DFT results

We ran hybrid DFT (HSE06) on a (100) film of WPt2Ni (about 10 Å thick ({110} on the underlying tetragonal axes), with Mn for the outermost Ni) and found that its net magnetization is 0.35 μB/atom.
We ran DFT (r2SCAN) on a (10-10)-oriented trigonal Fe₃CrSb₄ surface (space group P-3m1) (10.2 Å film) and found that its net magnetization is 1.12 μB/atom.